Computed values

a Ga vacancy near the interface of SiO2 on GaN(1-100), 4.3 Å into the GaN from interface 2, at a site bonded to 4 N; hybrid DFT (HSE06) (remark: one site in one model; one charge is only metastable; the defect moves or rebonds away from this site; not converged with the cell's size; this method missed its lab check); ε_vert(+4→+3) − E_VBM(GaN) 0.68 eV; E(q = +3, geometry of q = +4) − E(q = +3, relaxed geometry) 0.71 eV; ε_vert(+3→+4) − E_VBM(GaN) -0.62 eV; E(q = +4, geometry of q = +3) − E(q = +4, relaxed geometry) 0.59 eV; configuration-coordinate difference ΔQ between the +4 and +3 charge states 2.4 amu^½ Å